Within HISS, the H_i-W_Hf associate in ordered Hf0.5Zr0.5O2 (Pc) (net spin 1 μB at charge 0 and 2 μB at charge -1, in a metastable form at charge -1) (remark: one vibration describes it poorly; such values missed their lab check) is found to have a Huang–Rhys factor S for relaxation in charge state 0 from the geometry of charge state -1 of 41, an effective phonon energy at charge 0, 0/-1 configuration coordinate of 36 meV, a Huang–Rhys factor S for relaxation in charge state -1 from the geometry of charge state 0 of 65 and an effective phonon energy at charge -1, 0/-1 configuration coordinate of 24 meV.
La on Zr's site next to La on Zr's site in ZrSiO4 (I41/amd) (charge -1, spin 1/2, about Cs symmetry) was studied in DD-PBE0 on HSE06 geometries, where its N↑ − N↓ summed over all La atoms equals 0.02 electrons, its N↑ − N↓ summed over all O atoms equals 1.01 electrons, its N↑ − N↓ summed over all Si atoms equals -0.02 electrons and its N↑ − N↓ summed over all Zr atoms equals -0.01 electrons.
Within hybrid DFT (HSE06), the V_N-In_Ga associate in alpha-GaN (charge +2, spin 1/2, about Cs symmetry, nucleus: Ga with 3 N at 1.88 to 1.89 Å, 3.32 Å from the atom with the most spin, mean of 2 alike) (remark: rough, as it's sensitive to the k-mesh; the isotropic part lacks core polarization) is found to have an isotropic hyperfine parameter a(⁶⁹Ga) of -16.0 MHz and a ⁶⁹Ga anisotropic hyperfine parameter b (A∥ = a + 2b) of 19.5 MHz.
Within hybrid DFT (HSE06), Si on Hf's site next to Sn on Hf's site in monoclinic HfO2 (P21/c) (charge -1, spin 1/2, about C1 symmetry, nucleus: O with 2 Hf at 2.01 to 2.11 Å and 1 Sn at 2.07 Å, 2.07 Å from the atom with the most spin) (remark: this charge is never the stable one) is found to have a ¹⁷O A_iso of -54.4 MHz, an A_dip(¹⁷O) (A∥ = A_iso + 2A_dip) of -9.88 MHz, a ¹⁷O CQ of -2.13 MHz, an EFG asymmetry parameter η of 0.50, an atomic spin population (Voronoi partitioning) of 0.062 electrons and a local s-channel spin population (PAW-sphere projection) of 0.006 electrons.
An O atom (neighbours In at 2.09 Å (which has 5 O), In at 2.10 Å (6 O), In at 2.16 Å (5 O)) in amorphous ternary oxide containing indium and gallium in a mole ratio of 1 to 1 (defect-free, quenched sample 5, 1 eV broadening, energy scale calibrated to ZnO's measured peak) was studied in LAK with a full core hole on r2SCAN geometries (remark: not checked against measurements; a learned potential made the glass), where its O K-edge XAS peak cross-section (1st of 4 peaks) equals 0.97 Mb, its O K-edge XAS peak cross-section (peak 2 of 4) equals 0.64 Mb, its oxygen K-edge X-ray absorption cross section at peak 3 of 4 equals 0.65 Mb and its O K-edge absorption cross section at the 4th of 4 peaks equals 0.40 Mb.
Within HSE06 on r2SCAN geometries, an O atom (bonded to 1 In and 2 Ga; 3.13 Å from the defect) at interstitial H (charge +1; as a hydroxyl; nearest metals Ga at 2.4 Å, Ga at 2.5 Å, Ga at 2.6 Å, Ga at 2.8 Å and Ga at 3.1 Å) in amorphous ternary oxide containing indium and gallium in a mole ratio of 1 to 5 (remark: such values missed their lab check; a learned potential made the glass; includes a lasting rearrangement of the glass) is found to have a ¹⁷O quadrupolar coupling constant C_Q of 6.77 MHz.
Within RPBE on r2SCAN+rVV10 geometries, a shorted FeCAP made of (001)-oriented Pca21 Hf0.5Zr0.5O2 and (111)-oriented, nitrogen-terminated TiN electrodes (8 cation planes thick, ordered alloy, rock-salt TiN strained to fit the film, abrupt single-domain model, polarization counted from cubic fluorite, with 1 O removed for each outermost cation at its top interface, at the bottom electrode) (remark: the same calculation in r2SCAN+rVV10 missed its lab check; an electrode reconstructed; includes any change in the interface's bonding) is found to have a ΔΦB for electrons (P away from electrode − P toward electrode) of -2.81 eV.
A Mg_Zr center in baddeleyite (ZrO2) (net spin 1 μB at charge -1 and 0 μB at charge -2) was studied in hybrid DFT (HSE06) (remark: one charge is never the lowest (negative U); such energies were too low in their lab check), where its vertical emission energy for radiative capture of an electron by the defect in charge state -1 equals 2.82 eV.
The band of the O-H stretch of weakly hydrogen-bonded OH bonded to Si (one mode per cell) at the reacting site after the step O-H* + HfCl4 → O-HfCl3* + HCl on alpha-quartz SiO2(0001) carrying 9.7 geminal silanols per square nanometre (1.4 nm² cell) was studied in DFT (PBEsol) (remark: not checked against measurements; the product may have lower forms; rough, from few k-points), where its IR intensity per cell summed over both in-plane directions equals 320 km/mol.
A Zn_Ga center in beta-Ga2O3 (C2/m) (on the Ga site with 4 O neighbours at a mean 1.84 Å, net spin 2 μB at charge +1 and 1 μB at charge 0, in a metastable form at charge 0) was studied in HISS, where its generalized coordinate change ΔQ, charge states +1/0 equals 2.80 amu^½ Å and its largest shift in atomic position between the relaxed +1 and 0 charge states equals 0.19 angstrom.
substitutional Mn on Si sites at the MoSi2(110)/TiN(111) interface (tetragonal MoSi2, Ti-terminated TiN) (one solute atom per 0.71 nm², matched at 4:9 surface cells, rotated by 0.1°, TiN strained by 0.9% and 0.6%) was studied in DFT (r2SCAN) (remark: not checked against measurements; an idealized interface, with no sites tried inside the TiN), where its minimum segregation energy over all sites, relative to a substitutional site in bulk MoSi2 (negative if bound) equals -0.46 eV.
the bond scission of adsorbed Mo(CH2CHCHCH2)3 that gives Mo(CH2CHCHCH2)2(CH2CHCHCH)* and H* on molybdenum (110) was studied in rev-vdW-DF2 (remark: this method puts whole depositions too far uphill), where its energy of reaction with all species adsorbed separately equals -1.09 eV.
Within DFT (r2SCAN), vacancy-mediated migration of potassium in Ta (Im-3m) (on Ta's site, paired with a vacancy of Ta) is found to have a QTAIM charge of K in the ground-state configuration of 0.47 e, a magnetic moment of K in the lowest-energy state of 0 μ_B, a relaxation volume in the lowest-energy state of 1.5 Å³ and a closest K-Ta contact in the lowest-energy structure of 2.91 angstrom.
Within r2SCAN+rVV10, the band of the scissor of CH2 bonded to two C (2 modes per cell) at the reacting site after the step Ru(EtCp)2 → C14H17Ru* + H* (Ru(EtCp)2 dissociates at a C-H bond of an ethyl's CH3) on clean Ir(111) (1.0 nm² cell) (remark: such values missed their lab check in r2SCAN+rVV10; the product may have lower forms) is found to have an intensity-weighted band center in the harmonic approximation of 1444 cm-1.
Within LAK on r2SCAN geometries, an O atom (bonded to 2 In and 1 Ga; 3.77 Å from the defect) at an O vacancy holding two H (charge 0; as two H on metals; the missing O was bonded to 3 In and 1 Ga; nearest metals Ga at 2.1 Å, In at 2.2 Å, In at 2.2 Å, In at 2.3 Å and In at 3.6 Å) in amorphous ternary oxide containing indium and gallium in a mole ratio of 3 to 1 (remark: such values missed their lab check; a learned potential made the glass) is found to have a ¹⁷O quadrupolar coupling constant C_Q of 5.81 MHz.
Within rev-vdW-DF2, the band of the bend of OH bonded to Ga and W (the higher in wavenumber of 2 such; one mode per cell) at the reacting site before the step O-H* + O-WF5* → (O)2WF4* + HF (earlier: WF6 binds at O-H and loses F as HF) on a-InGaZnO4 terminated by OH at an areal density of 6.9 nm⁻² (1.2 nm² cell) (remark: such values missed their lab check in r2SCAN+rVV10; one small patch, and a learned potential made the glass) is found to have a harmonic vibrational frequency of 917 cm-1.
Ni (Fm-3m) (in shear on (001) along [110], other stresses relaxed) was studied in RPBE (remark: the same calculation in PBEsol missed its lab check; in PBEsol an instability sets in before the peak), where its ideal shear strength τ_max (first peak of true stress vs. strain) equals 15.7 GPa.
Within CCSD(T)//ωB97X-D3(BJ), the gas-phase dissociative electron attachment e⁻ + BH(iPr)2 → BH(iPr)⁻ + iPr (remark: not checked against measurements; a ground state's spin is unsure) is found to have a thermochemical threshold Eth(0 K) of 3.91 eV.
Within harmonic transition-state theory on optB88-vdW//rev-vdW-DF2, the reaction Ni(acac)2* → Ni(CH3C(O)CHC(CH2)O)(acac)* + H* on Ni/Si-terminated NiSi(111) precovered with 2.6 N(CH3)2 per nm² (1.54 nm² cell, acac: acetylacetonate) (remark: the same calculation in rev-vdW-DF2 missed its lab check on clean surfaces' barriers; the layer rearranges into a higher form than its reference, and a lower one may exist; an adsorbed state may be short-lived; a lower path, on which other bonds change too, may exist; only an estimate, as no saddle converged; may be too fast, as any rise to the separated fragments isn't counted) is found to have a log10 kf(200 °C) in s⁻¹ of -3.4, a log10 kf(300 °C) in s⁻¹ of -0.5 and a log10 kf(400 °C) in s⁻¹ of 1.5.
Within rev-vdW-DF2, antiparallel (AP) GaSe-type AlS bilayer, stacked AbbA BaaB from bottom to top (sites lettered from the bottom, anions in capitals) (remark: not checked against measurements) is found to have an E_VBM − E_vac (top side) of -6.213 eV and a vacuum-aligned CBM (top-side vacuum reference) of -4.420 eV.
Within DFT (PBEsol), Bi_4/1T-SnS2 (monolayer) (unreacted with the surface) (remark: the same calculation in r2SCAN+rVV10 missed its lab check) is found to have an energy change on going from the flat-lying to the heaped or upright form of -1.10 eV.
A C atom (in CH3O; bonded to 3 H and O) of the adsorbed product of the step MeOH → OMe* + H* (MeOH dissociates at a bond to H) on 0.5 ML O(3-fold hollow)/W(110)-(2×1) (coverage 0.88 per nm²) was studied in PBEsol ΔSCF on r2SCAN+rVV10 geometries (remark: its lab check passed, but had no case like this; the product may have lower forms), where its C 1s core-level binding energy relative to EF (calibrated against one experimental peak) equals 286.03 eV.
Within LAK on r2SCAN geometries, an O atom (bonded to 3 Ga at 1.83 to 1.90 Å) in amorphous In-Ga-Zn-O (In:Ga:Zn = 1:4:1) (defect-free, quenched sample 4) (remark: such values missed their lab check; a learned potential made the glass) is found to have a ¹⁷O quadrupolar coupling constant C_Q of 5.42 MHz.
perovskite SrZrO3 with 1 Ta for Zr and 1 N for O in 8 formula units (lowest arrangement found, stress-free, space group P1, pseudocubic axes a ≤ b ≤ c) was studied in PBEsol on r2SCAN+rVV10 geometries (remark: not checked against measurements), where its mean Sr Born charge Z* parallel to a equals 2.47 e, its average Born dynamical charge of Sr along b equals 2.51 e, its mean Born effective charge Z*cc of Sr equals 2.52 e, its mean Zr Born charge Z* parallel to a equals 6.00 e, its average Born dynamical charge of Zr along b equals 5.99 e and its mean Born effective charge Z*cc of Zr equals 6.10 e.